Formula	System	Method	Remark	Bond distance of the new Hf-O bond in the product state [Å]
amorphous HfO2 with 6.7 OH per nm²	reaction O-H* + O-HfCl3* → (O)2HfCl2* + HCl (later ligand exchange; following O-H* + HfCl4 → O-HfCl3* + HCl; the grafted Hf is bonded to one O and one OH of the surface), 1.19 nm² cell	r2SCAN+rVV10	may be largely strain; one patch of a glass that a learned potential made	1.90